Calculated properties

ordered Hf$_{0.5}$Ti$_{0.5}$S$_{2}$ (C2/c, no. 15)
functional: rVV10
V/N: 21.2 Å³/atom

rhombohedral graphite (C) (R-3m, no. 166), -1% uniaxial deformation along [11-20]
functional: rVV10
remark: without LO-TO splitting
ω$_{max}$(Γ): 1574 cm⁻¹
observed: unstrained C (diamond, Fd-3m): highest zone-centre phonon = 1332.3 cm⁻¹ (Raman)

CaMg$_{3}$O$_{4}$ (Cmmm, no. 65)
functional: BEEF-vdW
calculated E$_{gap}$: 4.04 eV

ordered Mg$_{0.6}$Zn$_{0.4}$O (R-3m, no. 166)
functional: MS0
V/N: 9.5 Å³/atom

Al$_{2}$Co (P4/mmm, no. 123)
functional: PET-OMat-S (machine-learned potential)
V/N: 14.9 Å³/atom

Mg$_{3}$AlN$_{3}$ (P4/mmm, no. 123)
functional: r2SCAN
density of states within about 0.2 eV of the Fermi energy: 0.355 states/eV per atom

ordered AlGe$_{0.5}$Si$_{0.5}$ (Cm, no. 8)
functional: LDA
ΔE$_{f}$: 0.12 eV/atom

ScSb$_{3}$SeTe$_{5}$ (Pm, no. 6)
functional: rVV10
ΔE$_{f}$: -0.42 eV/atom

YWO4 (Cmmm)
functional: AM05
density of states within about 0.2 eV of the Fermi energy: 0.425 states/eV per atom

Mg2Cd3S4Se (R3m)
functional: MACE-MPA-0 (machine-learned potential)
ΔE$_{f}$: -0.93 eV/atom

CdAlSbSe (R3m, no. 160), fixed CdAlSbS cell
functional: PBEsol
remark: doubtful
average high-frequency dielectric constant: 9.405
static refractive index n(0) averaged over directions: 3.067

TiTaRuAl (Pmmm, no. 47)
functional: rMS-RPBEl
ΔE$_{f}$: -0.37 eV/atom